First-principles data

When a (010)-oriented surface of Cd1 Hg1 Mg2 Se4 (space group Cm, no. 8) (4.3 Å film) is calculated with HSE06 hybrid DFT, the surface energy per unit area is 0.29 J/m².

We ran r2SCAN meta-GGA on a (100)-oriented surface of Mo4 Nb1 W2 (space group Fmmm, no. 69) (7.9 Å film) and found that its surface energy per unit area is 3.61 J/m².